| compound | symmetry | method | electron-phonon contribution to the band gap temperature coefficient at room temperature (fixed lattice) [meV/K] | band gap ZPR at fixed lattice parameters [meV] | vibrational correction to the static bandgap at room temperature without lattice expansion [meV] |
|---|---|---|---|---|---|
| MgF2 (magnesium difluoride) | Pbcn, orthorhombic | r2SCAN meta-GGA | -1.41 | -969 | -1179 |